Calculated properties

Crystal & Symmetry & Functional & Remark & Formation enthalpy [eV per atom] \\
\hline
Ni$_2$La$_3$N$_6$ & I4/mmm & AM05 & not the ground state; doubtful: it includes the strain energy of another functional's geometry & -0.48 \\
GaNi$_2$S$_3$ & Cm & DFT-PBEsol & - & -0.54 \\
TaSi & Cmmm & PET-OMat-S (machine-learned potential) & - & -0.21 \\
RuLaSr$_2$O$_6$ & P$\bar{1}$ & DFT-r2SCAN & - & -2.67 \\
MoSeTe & P$\bar{3}$m1 & HSE06+D3(BJ) & doubtful: it includes the strain energy of another functional's geometry & -0.50 \\
Al$_2$Au$_2$Cd$_2$Sr & R$\bar{3}$m & DFT-HSE06 & - & -0.39 \\
Pb$_2$SbTe$_2$Se & Pm & DFT (LDA) & doubtful: it includes the strain energy of another functional's geometry & -0.10 \\
BiZnRb & P4/nmm & DFT-PBEsol & - & -0.24 \\
Sn$_4$Ag$_2$Au & C2/m & GAM & doubtful: it includes the strain energy of another functional's geometry & 0.11 \\
LuAlCl6 & C2 & PET-OMAD-S+D3(BJ) (machine-learned potential) & - & -1.86 \\
Pt$_3$CoFe$_2$ & P2/m & r²SCAN+rVV10 & doubtful: it includes the strain energy of another functional's geometry & -0.29 \\
Cd5Se4Te & I4/mmm & DFT-r2SCAN & - & -0.58 \\